Computed values

Holes in Ba2Sn3O8 in C2/m was studied in HSE06 + spin-orbit coupling, where its Seebeck coefficient α for a doping density of 1e+18/cm³ at 300 K equals 652 uV/K, its Seebeck coefficient α for a doping density of 1e+19/cm³ at 300 K equals 454 uV/K, its Seebeck coefficient α for a doping density of 1e+20/cm³ at 300 K equals 258 uV/K and its Seebeck coefficient α for a doping density of 1e+21/cm³ at 300 K equals 75 uV/K. Within r2SCAN, tetragonal CuSr<sub>2</sub>O<sub>2</sub>F<sub>2</sub> in #139 (T/K = 600) is found to have a lattice thermal conductivity along the a axis within a single 100 nm grain of 3.3 W/mK, an intragrain lattice thermal conductivity along b for a grain size of 100 nm of 3.3 W/mK and a lattice thermal conductivity along the c axis within a single 100 nm grain of 1.9 W/mK.